Computed values

Q: What does r²SCAN give for the (100) surface of Pd₄S (P4̄2₁c) (slab thickness = 5.1 Å) (remark: doubtful: it includes the strain energy of another functional's geometry)?
A: The E_surf is 1.05 J/m².

Task: estimate the r2SCAN+D3(BJ) result for aluminum substituting for silicon (site 2 of 2) in 4H-SiC (P6₃mc) (1 out of 16) (remark: doubtful: it includes the strain energy of another functional's geometry).
Answer: substitution energy E_sub 1.76 eV